## spinel sodium tungstate, -3% [111] uniaxial strain
CHGNet 0.3.0 (machine-learned potential) results
elastic strain energy: 1.895 meV atom⁻¹
tension-positive uniaxial stress: -1.360 GPa

## chalcopyrite ZnSiAs2 (I-42d), -1% biaxial strain in the (100) plane
PET-MAD-S 1.6 (machine-learned potential) results
elastic strain energy: 1.622 meV atom⁻¹
average of the two in-plane principal stresses (tension taken as positive): -1.185 GPa